First-principles data

Formula & Space group & System & Functional & Remark & Result \\
\hline
HfSe$_2$/MgBr$_2$ heterostructure (HfSe$_2$ bottom, MgBr$_2$ top), layers parallel, AbC CaB stacking & - & sites lettered from the bottom, anions in capitals, strained to a common lattice & optB86b-vdW & not checked against measurements & electrostatic potential jump from the vacuum below to the vacuum above 112.1 mV \\
gas-phase silylation reaction CrO$_2$Cl$_2$ + SiHCl$_3$ → CrO$_2$(SiCl$_3$)Cl + HCl & - & - & ωB97M-V//ωB97X-D3(BJ) & not checked against measurements; a species has a lower, rearranged form & ΔH$_r$(T = 298 K) 31.3 kJ/mol; ΔG of reaction at 100 °C and 1 bar 35.0 kJ/mol; ΔG of reaction at 200 °C and 1 bar 37.0 kJ/mol; ΔG of reaction at 300 °C and 1 bar 39.1 kJ/mol; ΔG of reaction at 400 °C and 1 bar 41.2 kJ/mol \\
regular Ge-Ge bond with added H and OH near the interface of GeO2 on Ge(001) & - & 1.1 Å into the Ge from interface 1 & HSE06 & one site in one model & integrated spin density in charge state 0 0.00 μ_B \\
reaction Cu(Me-amd)* → Cu* + Me-amd* on Al-terminated θ-CuAl2(001) precovered with 6.8 CH3 per nm² & - & 1.46 nm² cell, Me-amd: N,N'-dimethylacetamidinate & harmonic transition-state theory on r2SCAN+rVV10//rev-vdW-DF2 & the same calculation in rev-vdW-DF2 missed its lab check on clean surfaces' barriers; the surface itself rearranges; the layer rearranges into a higher form than its reference, and a lower one may exist; the saddle has no imaginary mode on a rigid slab; may be too fast, as any rise to the separated fragments isn't counted & log10 of the rate constant of the forward reaction in s⁻¹ at 200 °C 7.5; log10 of the rate constant of the forward reaction in s⁻¹ at 300 °C 8.3; log10 of the rate constant of the forward reaction in s⁻¹ at 400 °C 8.8 \\
TiO$_2$:P (rutile, 4 P_Ti and 1 V_Ti in 16 formula units) & - & lowest arrangement found, stress-free, space group P1, the ideal rutile cell's axes a ≤ b & GGA-PBEsol & the same calculation in r2SCAN+rVV10 missed its lab check; the rutile cell can't hold a distortion that may lower it; the cell is polar, so this may be a frozen ferroelectric's response; undoped rutile TiO2 comes out much too soft & a-axis soft-mode frequency 78 1/cm; soft-mode frequency (E ∥ b) 78 1/cm; polar soft-mode frequency ω$_{SM}$ along c 78 1/cm; relative contribution of the soft mode to the lattice dielectric constant along a 0.17; ratio of the soft-mode dielectric strength to the ionic permittivity along b 0.13; relative contribution of the soft mode to the lattice dielectric constant along c 0.13 \\
amorphous Ga-Zn-O with Ga:Zn = 1:1 & - & O atom (bonded to 1 Ga and 2 Zn; 3.12 Å from the defect) at an O vacancy (charge 0; the missing O was bonded to 2 Ga and 1 Zn; nearest metals Ga at 1.4 Å, Zn at 1.9 Å, Ga at 2.0 Å, Ga at 3.3 Å and Ga at 3.4 Å) & r²SCAN & such values missed their lab check; a learned potential made the glass & ¹⁷O QCC (C_Q) -3.24 MHz; electric-field-gradient (EFG) asymmetry η 0.80 \\
a-In–Ga–Zn–O with cation ratio In:Ga:Zn = 3:1:1 & - & O atom (bonded to 2 In and 2 Ga; to 1 In and 3 Ga without the defect; 3.01 Å from the defect) at interstitial H (charge -1; as a hydroxyl; nearest metals Ga at 2.5 Å, In at 2.6 Å, In at 2.6 Å, Ga at 2.6 Å and In at 3.1 Å) & LAK on r2SCAN geometries & such values missed their lab check; a learned potential made the glass; metals trap two of the electrons, and in HSE06 such forms are almost never as stable as charge +1 & ¹⁷O QCC (C_Q) 1.70 MHz \\
Ir & Fm$\bar{3}$m & cleavage along a (111) plane doped with Nb at Ir sites, 3.91 Nb per nm² or 1 per 4 primitive cells of the plane, neutral cell, cut between atomic planes 2.22 Å apart & PBEsol on rescaled r2SCAN geometries & the same calculation in r2SCAN missed its lab check & E$_{seg}$ per Nb atom (bulk → relaxed cleavage surface, negative values weaken cohesion) 0.22 eV; relaxed (W$_{sep}$ − W$_{sep}$,pure)/W$_{sep}$,pure 2.6 % \\